Simulation summary

La<sub>4</sub>Ti<sub>3</sub>O<sub>12</sub> (R-3, rhombohedral), at 12 GPa
functional: HSE06+BSE
remark: doubtful
exciton binding energy (lowest direct state): 0.333 eV
refractive index at λ = 589 nm from the Bethe–Salpeter equation: 2.432

Li2TiF6 (P42/mnm), +1.6% biaxial strain in the (100) plane
functional: G0W0+BSE
exciton binding energy (lowest direct state): 3.173 eV
optical gap (lowest bright exciton): 6.367 eV
refractive index at λ = 589 nm from the Bethe–Salpeter equation: 1.546

SnSi4O9 (C2), at 6 GPa
functional: G0W0+BSE
exciton binding energy (lowest direct state): 0.713 eV
optical gap (lowest bright exciton): 4.663 eV
refractive index at λ = 589 nm from the Bethe–Salpeter equation: 1.914

BaZrF<sub>6</sub> (Fm-3m, cubic), -2.25% (110) biaxial strain, out-of-plane dimension fixed
functional: HSE06+BSE
exciton binding energy (lowest direct state): 3.780 eV
optical gap (lowest bright exciton): 6.469 eV
strong-absorption onset (α = 10 μm⁻¹): 6.842 eV
reflectivity at 589 nm: 3.492 %
refractive index at 589 nm: 1.460

Li<sub>2</sub>AgTaSe<sub>2</sub>S<sub>2</sub> (Fmm2, orthorhombic)
functional: G0W0+BSE
exciton binding energy (lowest direct state): 0.419 eV
optical gap (lowest bright exciton): 2.978 eV
refractive index at λ = 589 nm from the Bethe–Salpeter equation: 2.530

LaAlWO<sub>6</sub> (P312, trigonal)
functional: G0W0+BSE
remark: doubtful
exciton binding energy (lowest direct state): 0.819 eV
optical gap (lowest bright exciton): 4.267 eV
refractive index at λ = 589 nm from the Bethe–Salpeter equation: 2.145

Mg<sub>2</sub>Nb<sub>2</sub>O<sub>7</sub> (C2/m, monoclinic)
functional: HSE06+BSE
exciton binding energy (lowest direct state): 1.408 eV
optical gap (lowest bright exciton): 4.051 eV
refractive index at λ = 589 nm from the Bethe–Salpeter equation: 1.961

InNF (C2/m, monoclinic)
functional: HSE06+BSE
exciton binding energy (lowest direct state): 0.642 eV